Formula; Symmetry; Case; Functional; Remark; Result
the reaction cyclo[CH(SiI3)CHCHCHCH]* → cyclo[CH(SiI2)CHCHCHCH]* + I* on Si-terminated NbSi2(10-12); -; -; rev-vdW-DF2; "not checked against measurements; a bond is so stretched that an adsorbate may be little more than its pieces"; ΔE of reaction with adsorbates at infinite separation -1.77 eV
zinc-blende Si0.5Ge0.5; -; point defect Vac_{Ge}, an ordered alloy, charge -2, spin 1, about D2d symmetry, nucleus: Ge with 4 Si at 2.40 to 2.42 Å, 6.37 Å from the atom with the most spin, mean of 4 alike; hybrid DFT (HSE06); "a lower, rearranged state exists; the state is in doubt; the isotropic part lacks core polarization"; "⁷³Ge hyperfine principal value A_1 (ordered by increasing magnitude) -1.58 MHz; ⁷³Ge principal hyperfine coupling constant of intermediate magnitude -1.64 MHz; ⁷³Ge principal hyperfine coupling constant (largest in magnitude) -2.95 MHz"
CH3C(CH3)OH(ads) → CH3C(CH3)O(ads) + H(ads) on the Ru(0001) surface; -; -; harmonic transition-state theory on rev-vdW-DF2; this method missed its lab check on barriers; "log10 k_fwd (s⁻¹) at 200 °C 7.5; log10 k_fwd (s⁻¹) at 300 °C 8.5; log10 k_fwd (s⁻¹) at 400 °C 9.2; log₁₀(k_−1/s⁻¹), reverse step, per site with θ = 1 for each reacting adsorbate, T = 300 °C 2.4"
amorphous ternary oxide containing indium and zinc in a mole ratio of 1 to 3; -; "Zn atom (with a share of the trapped electrons; neighbours O at 1.95, 1.97 and 2.10 Å; nearest metal Zn at 2.37 Å; 2.16 Å from the defect) at interstitial H (charge -1; as a hydroxyl; nearest metals Zn at 2.0 Å, Zn at 2.2 Å, Zn at 2.6 Å, In at 2.6 Å and Zn at 2.7 Å)"; DFT (r2SCAN); "such values missed their lab check; a learned potential made the glass; it may ionize in a larger cell; metals trap two of the electrons, and in HSE06 such forms are almost never as stable as charge +1; the sign means little, as η is near 1"; "⁶⁷Zn NMR quadrupolar coupling parameter C_Q 13.8 MHz; electric field gradient asymmetry parameter 0.89"
Langmuir–Hinshelwood step SiCH3* + H* → CH4* + Si* on Si-terminated NiSi2(111); -; -; harmonic transition-state theory on r²SCAN+rVV10//rev-vdW-DF2; the same calculation in rev-vdW-DF2 missed its lab check on barriers; "log10 of the forward rate coefficient in s⁻¹ per surface site at 200 °C, for unit coverages of the reactants -7.2; log10 of the forward rate coefficient in s⁻¹ per surface site at 300 °C, for unit coverages of the reactants -3.6; log10 of the forward rate coefficient in s⁻¹ per surface site at 400 °C, for unit coverages of the reactants -1.0; log₁₀(k_−1/s⁻¹), reverse step, per site with θ = 1 for each reacting adsorbate, T = 300 °C -4.2"
H2 adsorbed on the (111) face of iridium after preadsorption of 2.5 C5H4CH3 groups per nm²; -; 1.61 nm² cell; rev-vdW-DF2; "this method missed its lab check on clean surfaces; the clean surface's cell may differ in width"; ΔE_ads relative to the clean surface (positive = weaker adsorption) -0.03 eV
reaction MoO2F2(g) + SiH4(g) → MoO2(SiH3)F(g) + HF(g); -; -; transition-state theory with Eckart tunneling on PW6B95-D3(BJ)//ωB97X-D3(BJ); not checked against measurements; "log10(k_∞/cm³ molecule⁻¹ s⁻¹) at 100 °C -35.6; log10(k_∞/cm³ molecule⁻¹ s⁻¹) at 200 °C -30.8; log10(k_∞/cm³ molecule⁻¹ s⁻¹) at 300 °C -27.5; log10(k_∞/cm³ molecule⁻¹ s⁻¹) at 400 °C -25.2"
ordered Hf0.5Zr0.5O2; Pc, no. 7; point defect Y_{Hf}, net spin 1 μB at charge 0 and 0 μB at charge -1; hybrid DFT (HSE06); "the same atoms are lower as another defect; the host itself traps this carrier about as well"; "(0/−1) defect level above the top of the valence band 0.62 eV; (0/−1) defect level below the bottom of the conduction band 5.00 eV"
CaSi2; R-3m; Ca vacancy; DFT (r2SCAN); not checked against measurements; "activation volume of migration in the basal plane 4.0 Å^3; Vineyard attempt frequency in the basal plane 9.2 THz; modulus of the saddle-point imaginary phonon frequency for migration perpendicular to the c axis 2.2 THz"
amorphous ternary oxide containing indium and zinc in a mole ratio of 1 to 1; -; "O atom (bonded to 3 In and 1 Zn; 2.67 Å from the defect) at an O vacancy holding two H (charge +2; as one H on metal and a hydroxyl; the missing O was bonded to 3 In and 1 Zn; nearest metals Zn at 1.9 Å, In at 2.2 Å, In at 2.2 Å, In at 2.7 Å and Zn at 3.3 Å)"; DFT (r2SCAN); "such values missed their lab check; a learned potential made the glass; the structure isn't a minimum in HSE06; the sign means little, as η is near 1"; "¹⁷O quadrupolar coupling constant C_Q 2.67 MHz; electric field gradient asymmetry parameter 0.91"
InGaZnO4 (amorphous, low density, 5.24 g/cm³); -; "O atom (bonded to 4 In; 2.99 Å from the defect) at an O vacancy holding two H (charge 0; as two H on metals; the missing O was bonded to 2 In and 1 Ga; nearest metals Ga at 1.8 Å, In at 2.3 Å, In at 2.4 Å, Ga at 3.2 Å and Ga at 3.4 Å)"; LAK on r²SCAN geometries; "such values missed their lab check; a learned potential made the glass"; ¹⁷O quadrupolar coupling constant C_Q 3.02 MHz
Te-doped 4H-SiC (P6₃mc, 1.0×10²¹ cm⁻³, 2.08% of C sites substituted); -; periodic array of neutral dopants, site beside 4 Si (hexagonal), at the undoped r2SCAN lattice, site symmetry m, no spin-orbit coupling; HSE06 on r²SCAN geometries; "not checked against measurements; another form is close in energy, and other methods may prefer it"; "calculated mean energy of the in-gap impurity band above the valence band maximum 2.16 eV; calculated lower edge of the in-gap impurity band relative to the VBM 1.74 eV; calculated high-energy edge of the impurity band in the forbidden gap, measured from the top of the valence band 2.27 eV; electron occupancy of the impurity band in the bandgap 100 %; Te contribution to the impurity band in the band gap 6 %; contribution of the atoms neighboring Te to the in-gap impurity band 25 %"